Calculated properties

DFT-r2SCAN run on HfTe [P-6m2, no. 187] finished: calculated density = 10.84 g/cm^3, formation energy with respect to competing phases = 42 meV atom⁻¹, crystal binding energy relative to isolated atoms = 5.08 eV per atom, DOS at the Fermi level = 0.09 per eV per atom